Computed values

We ran OFR2 on neutral N(i) in Ni3Se4V (No. 215) (simulation box of 32 atoms) and found that its density of states within about 0.4 eV of the Fermi level is 0.751 states/eV per atom. We ran BLYP on Cr2W (No. 227) and found that its density of states within about 0.4 eV of the Fermi level is 1.315 states/eV per atom. When neutral V(Nb) (site 4 of 5) in Nb14SnTa (No. 123) (simulation box of 32 atoms) is calculated with r2SCAN+SOC, the density of states within about 0.4 eV of the Fermi level is 1.023 states/eV per atom. When neutral Pt(Sb) in LiMgPtSb (No. 216) (simulation box of 32 atoms) is calculated with vdW-DF, the density of states within about 0.4 eV of the Fermi level is 0.201 states/eV per atom. We ran SOGGA11 on C substituting for B in Mg2Sc2Ir4B (I4/mmm) (1 in 4) and found that its density of states within about 0.4 eV of the Fermi level is 0.293 states/eV per atom. We ran DFT-HSE06 on neutral V(In) (next to 2 Hf, 4 In and 6 Ti) in HfIn6Ti5 (No. 71) (simulation box of 36 atoms) and found that its density of states within about 0.4 eV of the Fermi level is 0.560 states/eV per atom. When C substituting for Si (site 7 of 10) in SnGe3Si10 (R3m) (1 in 30) is calculated with DFT-HSE06, the density of states within about 0.4 eV of the Fermi level is 0.064 states/eV per atom. We ran r2SCAN+SOC on Hf2Zr3N4 (P-3m1) and found that its density of states within about 0.4 eV of the Fermi level is 0.411 states/eV per atom. We ran r2SCAN+SOC on Ba11CaSi24 (No. 166) and found that its density of states within about 0.4 eV of the Fermi level is 0.522 states/eV per atom. We ran r2SCAN+rVV10 on CInNb2 MAX phase and found that its density of states within about 0.4 eV of the Fermi level is 0.410 states/eV per atom. When AlIn3P4 (No. 166) is calculated with DFT (LDA), the density of states within about 0.4 eV of the Fermi level is 0.450 states/eV per atom. When Ag substituting for Pt in L11 PtCu (R-3m) (1 in 16) is calculated with WC, the density of states within about 0.4 eV of the Fermi level is 0.519 states/eV per atom.